DFT results

PBEsol predicts that a neutral Ni vacancy (site 1 of 3) in Pt6PdNi8 in C2/m (30-atom cell, from the pure elements) has a formation energy of 1.43 eV. PET-OMat-S+D3(BJ) (machine-learned potential) gives a neutral selenium vacancy (V_Se) (site 3 of 3) in trigonal Ga₂TeSe in P3m1, No. 156 (36-atom cell, from the pure elements) a formation energy of 3.03 eV. PBEsol predicts that a neutral magnesium vacancy (V_Mg) (site 1 of 2) in monoclinic Mg₂Zn₆S₇Se in Cm, No. 8 (32-atom cell, from the pure elements) (remark: doubtful) has a formation energy of 5.38 eV. HSE06 predicts that a neutral palladium vacancy (V_Pd) in orthorhombic PdNi₃B₂ in Fmm2, No. 42 (36-atom cell, from the pure elements) (remark: doubtful: it includes the strain energy of another functional's geometry) has a formation energy of 1.27 eV. r2SCAN+D3(BJ) gives a neutral titanium vacancy (V_Ti) in trigonal ZrTiSnS₆ in P3m1, No. 156 (36-atom cell, from the pure elements) a formation energy of 8.20 eV. HSE06 predicts that a neutral Ba vacancy in Ba3Ca3As2P4 in P-62m (36-atom cell, from the pure elements) (remark: doubtful: it includes the strain energy of another functional's geometry) has a formation energy of 4.73 eV. LDA predicts that a neutral Cu-on-Zr antisite in ZrCuGaGe in P4/nmm (32-atom cell, from the pure elements) (remark: doubtful: it includes the strain energy of another functional's geometry) has a formation energy of 3.18 eV. HSE06+D3(BJ) predicts that neutral antisite gallium on the indium sublattice (Ga_In) (site 1 of 3) in monoclinic In₃Ga₃SeTe₅ in Cm, No. 8 (36-atom cell, from the pure elements) (remark: doubtful: it includes the strain energy of another functional's geometry) has a formation energy of 0.03 eV. MACE-MPA-0 (machine-learned potential) gives a neutral silicon vacancy (V_Si) in orthorhombic Ta₂SiGe in Pmm2, No. 25 (32-atom cell, from the pure elements) (remark: doubtful: it relaxed to a cell whose proportions differ from the given one's by over 8%) a formation energy of 1.23 eV. HSE06 gives a neutral Nb vacancy in K2NbSnO6 in Fm-3m (40-atom cell, from the pure elements) (remark: doubtful: it includes the strain energy of another functional's geometry) a formation energy of 23.80 eV. rVV10 gives a neutral tin vacancy (V_Sn) (next to 3 Se) in rhombohedral Sn₂SSe in R3m, No. 160 (28-atom cell, from the pure elements) (remark: doubtful: it relaxed to a cell whose proportions differ from the given one's by over 8%) a formation energy of 1.38 eV. r2SCAN+D4 predicts that a neutral iodine vacancy (V_I) in orthorhombic GaSI in Pmn2₁, No. 31 (36-atom cell, from the pure elements) has a formation energy of 2.22 eV. SevenNet-l3i5 (machine-learned potential) predicts that neutral antisite arsenic on the indium sublattice (As_In) (site 4 of 4) in monoclinic In₄Ga₄P₃As₅ in Pm, No. 6 (32-atom cell, from the pure elements) has a formation energy of 0.92 eV. MS-B86bl gives a neutral nitrogen interstitial (Nᵢ) in orthorhombic Ir₅RhAl₆ in Cmmm, No. 65 (36-atom cell, from the pure elements) (remark: doubtful: it includes the strain energy of another functional's geometry) a formation energy of 4.04 eV. r2SCAN+D3(BJ) gives a neutral sulfur vacancy (V_S) (site 2 of 4) in trigonal TiPt₃S₈ in P3̄m1, No. 164 (48-atom cell, from the pure elements) a formation energy of 2.20 eV. HSE06 predicts that a neutral tin vacancy (V_Sn) (site 1 of 2) in tetragonal HfZrSn₂S₈ in I4̄m2, No. 119 (24-atom cell, from the pure elements) has a formation energy of 3.89 eV. PBEsol gives a neutral copper interstitial (Cuᵢ) in rhombohedral zinc metastannate in R32, No. 155 (40-atom cell, from the pure elements) a formation energy of 2.94 eV. BEEF-vdW predicts that a neutral nitrogen interstitial (Nᵢ) in trigonal HfTa₃Nb₂N₆ in P3m1, No. 156 (48-atom cell, from the pure elements) (remark: doubtful: it includes the strain energy of another functional's geometry) has a formation energy of 4.54 eV. N12 gives neutral antisite palladium on the sulfur sublattice (Pd_S) in braggite PdPt₃S₄ (32-atom cell, from the pure elements) a formation energy of 2.72 eV. AM05 gives a neutral tin vacancy (V_Sn) (next to 6 Te) in triclinic Sn₃Ge₃STe₅ in P1, No. 1 (24-atom cell, from the pure elements) (remark: doubtful: it includes the strain energy of another functional's geometry) a formation energy of 0.58 eV. LDA gives a neutral Ge vacancy (site 3 of 3) in FeGe3 in P-1 (32-atom cell, Fe-rich) (remark: doubtful: it includes the strain energy of another functional's geometry) a formation energy of 1.53 eV. PET-OMat-S (machine-learned potential) gives a neutral nickel vacancy (V_Ni) (next to 5 Al, 3 Hf and 6 Ni) in rhombohedral HfNi₄Al₃ in R3̄m, No. 166 (32-atom cell, from the pure elements) a formation energy of 0.97 eV. PET-OMat-S (machine-learned potential) gives a neutral vanadium vacancy (Vac_V) in monoclinic Nb₄VSi₃ in C2/c, No. 15 (32-atom cell, from the pure elements) a formation energy of 2.62 eV. SCAN+rVV10 predicts that a neutral H interstitial in Ca2AsH in Cmcm (32-atom cell, from the pure elements) (remark: doubtful: it includes the strain energy of another functional's geometry) has a formation energy of 1.24 eV.